Simulation summary

We ran r²SCAN on the (100) surface of Si2ON2 [Aea2] and found that its ionization potential is 7.06 eV.
When Ag1 As2 Au1 Te2 [C2] is calculated with r²SCAN+rVV10, the shear modulus is 20 GPa and the Young's modulus is 49 GPa.
When the (120) surface of Sc7Ti2TaN10 [P-1] is calculated with r²SCAN, the work function is 2.22 eV.
When Ag3 Cl1 Ru4 Se1 Te8 [Pmn21] (gap: HSE06, wavelength: 414, period: 114, width: 34, height: 170) is calculated with Meep, on r²SCAN, the wire-grid extinction ratio at 414 nm is 48.5 dB and the wire-grid transmittance at 414 nm is 60 %.
We ran HSE on Bi1 Br2 Re4 S8 [P-1] and found that its computed band gap is 1.89 eV.
We ran r²SCAN on the N3 Ti4 (121) surface [P2/c] and found that its work function is 3.06 eV.
We ran optB86b-vdW on RuTeSe [Pca21] and found that its energy of formation is -0.36 eV per atom.
When Co1 O8 Sn1 Ta2 [Cmcm] is calculated with r²SCAN+U, the density is 7.93 g/cm³ and the energy above competing phases is 30 meV/atom.
When N2 Sn1 Zn1 [Pmc21] (temperature: 300) is calculated with Boltzmann equation in PET-MAD, on a structure that the potential relaxed and DFT didn't, the share of the lattice thermal conductivity that is tunnelling between modes at 300 K by the Boltzmann equation in a learned potential is 0.15 %, the share of the heat-carrying phonons' scattering that is by four-phonon collisions at 300 K by the Boltzmann equation in a learned potential is 5.4 %, the free path beyond which half of the heat is carried at 300 K by the Boltzmann equation in a learned potential is 263.3 nm, the lattice thermal conductivity along a at 300 K by the Boltzmann equation in a learned potential is 60.23 W/(m K), the lattice thermal conductivity along b at 300 K by the Boltzmann equation in a learned potential is 47.89 W/(m K) and the lattice thermal conductivity along c at 300 K by the Boltzmann equation in a learned potential is 55.43 W/(m K).
We ran r²SCAN on AlSiO2N [Pca21] and found that its net moment is 0.00 μB per atom.
When In16O17 [Cm] (temperature: 900, phases: crystal) is calculated with r²SCAN, the volume of the crystal at 900 K, by ab initio dynamics is 18.38 Å³ per atom.
When Bi1 Ca4 La1 Te4 [I4/m] (gap: G0W0, wavelength: 248, period: 100, width: 30, height: 150) is calculated with Meep, on r²SCAN with the gap of G0W0 from r²SCAN, the wire-grid extinction ratio at 248 nm is 40.3 dB and the wire-grid transmittance at 248 nm is 43 %.
We ran r²SCAN+rVV10 on the (10-2) surface of CsMoOBr3F2 [P-1] and found that its surface energy is 0.13 J/m².
We ran r²SCAN+rVV10 on La6Mg2P3S4 [R-3m] and found that its density is 4.98 g/cm³, its energy above competing phases is 27 meV/atom, its cohesive energy is 5.42 eV/atom and its states at Fermi level is 0.38 per eV per atom.
When Au2 Bi4 O9 [P-421c] is calculated with r²SCAN, the shear modulus is 28 GPa and the Young's modulus is 73 GPa.
We ran r²SCAN with the gap of HSE06, with independent particles on Ru2 Si1 Zr1 [Fm-3m] and found that its film's extinction coefficient k at 365 nm is 1.84 and its film's refractive index n at 365 nm is 4.10.
We ran r²SCAN+U on LiNiCrF6 [P42nm] and found that its net moment is 0.11 μB per atom.
When the Ge1 In1 S1 (0001) surface [R-3m] is calculated with r²SCAN+rVV10, the ionization potential is 5.66 eV.
We ran r²SCAN+U on the Mg1 Ni1 O9 P2 Ti1 (010) surface [Pnma] and found that its surface energy is 1.12 J/m².
When Be5 Cu2 Ni5 Zn2 [P4mm] is calculated with r²SCAN, the volume is 9.7 Å³ per atom.
We ran r²SCAN on MoSI [F-43m] and found that its density is 5.90 g/cm³, its energy above competing phases is -3 meV/atom and its cohesive energy is 4.01 eV/atom.
When the (11-20) surface of Ni4SiO7 [P63] is calculated with r²SCAN+U, the surface energy is 1.23 J/m².
We ran r²SCAN on Al10 As2 Ga2 In1 Sb11 [C2] and found that its energy of formation is -0.30 eV per atom.
When Cs1 O3 W1 [Pm-3m] is calculated with r²SCAN, the density is 9.13 g/cm³, the energy above competing phases is 330 meV/atom, the cohesive energy is 5.42 eV/atom and the states at Fermi level is 0.22 per eV per atom.